DFT results

Sc$_2$Ru$_3$Co (space group R$\bar{3}$m), $\mathrm{Au_{Co}}$, 1 out of 4 | DFT (PBEsol) | substitution energy -0.06 eV
Ti$_2$Nb$_5$Mo (space group I4/mmm), $\mathrm{Ta_{Nb}}$ (14-fold site), 1 out of 20 | DFT (r2SCAN) | substitution energy 0.00 eV
chalcopyrite AgGaS2 (space group I-42d), Y substituting for Ag, 1 in 16 | DFT (r2SCAN) (remark: doubtful) | substitution energy -0.53 eV
hcp iron, $\mathrm{Pt_{Fe}}$, 1 out of 36 | SevenNet-l3i5 (machine-learned potential) (remark: doubtful: it relaxed to a cell whose proportions differ from the given one's by over 8%) | substitution energy -0.16 eV
Sn$_2$Ge$_3$STe$_4$ (space group Cm), $\mathrm{Ga_{Ge}}$ (6-fold site), 1 out of 9 | DFT (r2SCAN) | substitution energy -0.11 eV
SrLaPd2As2 (space group P-3m1), Ba substituting for Sr, 1 in 4 | BLYP (remark: doubtful: it includes the strain energy of another functional's geometry) | substitution energy 0.09 eV
ScPd$_4$As$_2$ (space group P4$_2$/mnm), $\mathrm{Pb_{As}}$, 1 out of 8 | DFT (r2SCAN) | substitution energy 1.13 eV
LaNb2Fe9 (space group C2/m), Hf substituting for Nb, 1 in 6 | BEEF-vdW (remark: doubtful: it includes the strain energy of another functional's geometry) | substitution energy -0.77 eV
Ni$_8$In$_2$Bi (space group P4/mmm), $\mathrm{Au_{Ni}}$ (site 2 of 3), 1 out of 32 | DFT (r2SCAN) | substitution energy 0.09 eV
BaLaNiBiO$_6$ (space group Cm), $\mathrm{Mo_{Bi}}$, 1 out of 4 | hybrid DFT (HSE06) (remark: doubtful: it includes the strain energy of another functional's geometry) | substitution energy -10.12 eV
magnesium orthosilicate (Mg$_2$SiO$_4$) (space group Cmc2$_1$), $\mathrm{Se_{Mg}}$ (6-fold site), 1 out of 20 | optPBE-vdW | substitution energy 8.14 eV
MgSn$_2$ (space group P$\bar{6}$2m), $\mathrm{Au_{Mg}}$, 1 out of 12 | AM05 (remark: doubtful: it includes the strain energy of another functional's geometry) | substitution energy -0.20 eV
potassium dithiomolybdate (K$_2$MoO$_2$S$_2$) (space group C2/c), $\mathrm{Te_{S}}$, 1 out of 8 | DFT (LDA) (remark: doubtful: it includes the strain energy of another functional's geometry) | substitution energy 1.33 eV
TaNb (space group Fd$\bar{3}$m), $\mathrm{Ti_{Nb}}$, 1 out of 16 | r²SCAN+SOC | substitution energy 0.12 eV
kotulskite (palladium monotelluride), $\mathrm{Ir_{Pd}}$, 1 out of 16 | PET-OMat-S (machine-learned potential) | substitution energy 0.75 eV
CaCrF$_5$ (space group C2/c), $\mathrm{O_{F}}$ (site 2 of 3), 1 out of 20 | DFT (r2SCAN) | substitution energy 2.61 eV